Simulation summary

Task: estimate the rev-vdW-DF2//r2SCAN+rVV10 result for the reaction [C4H9O3P]H* + HfCl4 → [C4H9O3P]HfCl3* + HCl at a full inhibitor layer of butylphosphonic acid (bound by BuPO3H2 + OH* → PC4H10O3* + H2O; 5.6 per nm²), less one molecule per cell, on Cu2O(100) with 5.6 bridging OH/nm² (model of native copper oxide) (1.43 nm² surface unit cell) (remark: not checked against measurements; a chelated product may be lower; the reference layer relaxed to a lower form).
Answer: reaction energy (from the separated reactants to the separated products) 1.04 eV